First-principles data

| crystal | space group | system | method | result | lab value |
|---|---|---|---|---|---|
| orthorhombic AuNaGe | Imm2, orthorhombic | - | DFT (r2SCAN) | density 8.05 g/cm³; energy above competing phases -45 meV/atom; cohesive energy 3.12 eV/atom; states at Fermi level 0.26 per eV per atom | - |
| tetragonal CoSbO₄ | P4̄2₁m, tetragonal | - | r2SCAN+U | density 6.27 g/cm³ | - |
| Li2CrCl4 | C2/m | - | r2SCAN+U | density 2.48 g/cm³; energy above competing phases 7 meV/atom | - |
| tetragonal Cu₂AgLiSe₂ | P4/nmm, tetragonal | - | DFT (PBEsol) | density 6.83 g/cm³; states at Fermi level 0.05 per eV per atom | - |
| RbFeF4 | C2/c | - | r2SCAN+U | density 3.92 g/cm³ | - |
| tetragonal AgCsCl₂ | - | - | DFT (r2SCAN) | density 4.09 g/cm³; energy above competing phases -7 meV/atom; cohesive energy 3.01 eV/atom | - |
| cubic CaF₂ | - | - | DFT (r2SCAN) | density 3.22 g/cm³; energy above competing phases -1389 meV/atom; cohesive energy 5.53 eV/atom | density 3.18 g/cm³ (CaF2 type), cohesive energy 370 kcal/mol (total bonding energy per mole of formula units) |
| tetragonal PdRbPS₄ | I4/mcm, tetragonal | - | DFT (PBE) | density 2.63 g/cm³; energy above competing phases -64 meV/atom; cohesive energy 3.55 eV/atom | - |
| Y2MgCo | Pmn21 | - | DFT (PBE) | density 4.44 g/cm³; cohesive energy 3.78 eV/atom; states at Fermi level 1.02 per eV per atom | - |
| orthorhombic BiSmPo | Pnma, orthorhombic | - | r2SCAN+rVV10 | density 9.95 g/cm³; energy above competing phases 9 meV/atom | - |
| CaIrSi3 | I4mm | - | DFT (PBE) | density 5.97 g/cm³; energy above competing phases -14 meV/atom; cohesive energy 5.21 eV/atom; states at Fermi level 0.38 per eV per atom | - |
| rhombohedral YTlSe₂ | R3̄m, rhombohedral | - | DFT (r2SCAN) | density 6.40 g/cm³; energy above competing phases 11 meV/atom; cohesive energy 4.42 eV/atom | YTlSe2 (monoclinic): density 6.34 g/cm³ (X-ray) |
| monoclinic PdFeF₆ | P2/c, monoclinic | - | DFT (r2SCAN) | density 4.56 g/cm³; cohesive energy 3.77 eV/atom | - |
| NaMnCrF6 | P-421m | - | r2SCAN+U | density 3.57 g/cm³ | NaMnCrF6 (P321): density 3.52 g/cm³ (single crystal) |
| tetragonal Zn₄NiLaGe₂ | P4/mmm, tetragonal | - | DFT (r2SCAN) | density 7.10 g/cm³; energy above competing phases 66 meV/atom; cohesive energy 3.16 eV/atom; states at Fermi level 0.30 per eV per atom | - |
| calcite CaCO₃ | - | - | DFT (r2SCAN) | density 2.72 g/cm³; energy above competing phases -221 meV/atom | density 2.7 g/cm³ (calcite (Iceland spar), 290 K) |
| RhGeAs | Pmn21 | - | r2SCAN+rVV10 | density 8.28 g/cm³; cohesive energy 4.76 eV/atom; states at Fermi level 0.22 per eV per atom | - |
| Rb2MgCrCl6 | I4/mmm | - | r2SCAN+U+rVV10 | density 3.06 g/cm³; energy above competing phases 14 meV/atom | - |
| Cs5At4Cl | P4/m | no spin | r2SCAN+rVV10 | density 5.47 g/cm³ | - |
| monoclinic Mo₂O₅ | C2/c, monoclinic | - | r2SCAN+U | density 4.21 g/cm³; energy above competing phases 43 meV/atom; states at Fermi level 0.04 per eV per atom | - |
| monoclinic Mn₄AsCl₅ | C2/m, monoclinic | - | r2SCAN+U+rVV10 | density 3.60 g/cm³; energy above competing phases -20 meV/atom | - |
| monoclinic NiSnO₄H₂ | P2₁, monoclinic | - | r2SCAN+rVV10 | density 5.82 g/cm³; energy above competing phases 10 meV/atom; cohesive energy 4.49 eV/atom | - |
| CsGeF5 | Fmm2 | - | DFT (PBE) | density 2.06 g/cm³; energy above competing phases 12 meV/atom; cohesive energy 4.07 eV/atom | - |
| tetragonal ZnAg₂Ti₆ | I4/mmm, tetragonal | spin-restricted | DFT (r2SCAN) | density 6.26 g/cm³; cohesive energy 4.01 eV/atom; states at Fermi level 0.55 per eV per atom | - |
| cubic Ir₂As | Fm3̄m, cubic | - | DFT (r2SCAN) | density 16.24 g/cm³; energy above competing phases 235 meV/atom; cohesive energy 5.75 eV/atom; states at Fermi level 0.27 per eV per atom | - |
| rhombohedral LiH₃F₄ | R32, rhombohedral | - | DFT (PBE) | density 1.94 g/cm³; energy above competing phases 16 meV/atom; cohesive energy 3.56 eV/atom | - |
| MnOsAs | P-62m | - | DFT (r2SCAN) | density 11.83 g/cm³; energy above competing phases 207 meV/atom; cohesive energy 4.83 eV/atom; states at Fermi level 0.29 per eV per atom | - |
| tetragonal NaRbO | P4/nmm, tetragonal | - | DFT (r2SCAN) | density 3.88 g/cm³; energy above competing phases -6 meV/atom; cohesive energy 2.77 eV/atom | - |
| orthorhombic CuN₂I | Pmma, orthorhombic | - | DFT (r2SCAN) | density 3.86 g/cm³; cohesive energy 3.75 eV/atom | - |
| rhombohedral CdNi₄Zr | R3̄m, rhombohedral | - | DFT (r2SCAN) | density 9.00 g/cm³; energy above competing phases 80 meV/atom; cohesive energy 4.49 eV/atom; states at Fermi level 0.75 per eV per atom | - |
| cubic AlCuZr₆ | Fm3̄m, cubic | - | DFT (PBEsol) | density 6.70 g/cm³; states at Fermi level 0.69 per eV per atom | - |
| hexagonal CoZr₂Hf₃Sb₃ | P6₃/mcm, hexagonal | - | r2SCAN+rVV10 | density 10.50 g/cm³; cohesive energy 5.68 eV/atom; states at Fermi level 0.545 per eV per atom | - |